Q: What does r2SCAN meta-GGA give for RbMoO3F (P21/m)?
A: The formation energy per atom is -2.41 eV atom⁻¹.

Q: What does r2SCAN meta-GGA give for Zr6OsIn2 (P-62m) (remark: the magnetic order is undecided)?
A: The maximum on-site magnetic moment is 0.06 μB, the magnetization is 0.04 T, the magnitude of the spin polarisation P at the Fermi energy is 7 % and the energetic preference for ferromagnetism over the lowest-lying alternative ordering is 1 meV per magnetic atom.